r2SCAN+rVV10 predicts that F12 Ni1 P4 in I-43m has a crystal density of 2.32 g/cm^3, a decomposition energy (negative if stable) of 21 meV atom⁻¹ and a cohesive energy per atom of 4.23 eV atom⁻¹. r²SCAN predicts that Ba2 Pd1 in P63/mmc has a crystal density of 4.64 g/cm^3, a cohesive energy per atom of 3.05 eV atom⁻¹ and a density of states at the Fermi energy of 0.598 per eV per atom. GGA-PBEsol predicts that Ag2 Al3 Pr1 in P6/mmm has a crystal density of 6.35 g/cm^3 and a density of states at the Fermi energy of 0.28 per eV per atom. r2SCAN+rVV10 gives K1 Mo2 Na1 O12 V2 in P1 a crystal density of 3.97 g/cm^3 and a cohesive energy per atom of 5.52 eV atom⁻¹. r²SCAN gives Ag1 Mg2 S4 Sc1 in P2/m a crystal density of 3.71 g/cm^3, a decomposition energy (negative if stable) of 70 meV atom⁻¹ and a cohesive energy per atom of 4.25 eV atom⁻¹. r²SCAN gives La1 O6 Sb1 Si1 in P312 a crystal density of 5.61 g/cm^3, a decomposition energy (negative if stable) of 35 meV atom⁻¹ and a cohesive energy per atom of 5.82 eV atom⁻¹. r2SCAN+U predicts that O6 Ru1 Ti2 in P42/mnm has a crystal density of 5.11 g/cm^3 and a decomposition energy (negative if stable) of 39 meV atom⁻¹. r2SCAN+U predicts that Cu3 O4 Ti1 in P2/m has a crystal density of 5.45 g/cm^3 and a decomposition energy (negative if stable) of 40 meV atom⁻¹. r²SCAN predicts that La4 O19 Re6 in I23 has a crystal density of 8.84 g/cm^3, a decomposition energy (negative if stable) of -11 meV atom⁻¹, a cohesive energy per atom of 6.43 eV atom⁻¹ and a density of states at the Fermi energy of 0.09 per eV per atom. r2SCAN+rVV10 gives Ge1 Pb1 Se2 in R3m a crystal density of 7.09 g/cm^3, a decomposition energy (negative if stable) of 68 meV atom⁻¹ and a cohesive energy per atom of 3.53 eV atom⁻¹. r2SCAN+U gives Cr1 O3 Ti1 in C2 a crystal density of 4.77 g/cm^3 and a decomposition energy (negative if stable) of 32 meV atom⁻¹. r²SCAN predicts that C2 Hf3 N1 in Immm has a crystal density of 13.01 g/cm^3, a decomposition energy (negative if stable) of -7 meV atom⁻¹, a cohesive energy per atom of 7.95 eV atom⁻¹ and a density of states at the Fermi energy of 0.17 per eV per atom.